| Compound | Functional | Electron barrier [eV] |
|---|---|---|
| Ir(001) on ZnGa2O4(001) (spinel structure) | r²SCAN+rVV10 with HSE06 band edges | 1.54 |